* GdO(OH) (P21/m): DFT-PBE crystal density 6.66 g/cc, E_compound − E_competing phases -24 meV/atom, cohesive energy 5.63 eV/atom
* hexagonal beryllium molybdate (P6₄22): DFT-r2SCAN net spin moment 0.00 μ_B/atom
* orthorhombic elemental phosphorus (Cmmm): r2SCAN+rVV10 net spin moment 0.00 μ_B/atom
* HfCuGa (P63/mmc): DFT-r2SCAN cell volume per atom 16.0 Å³/atom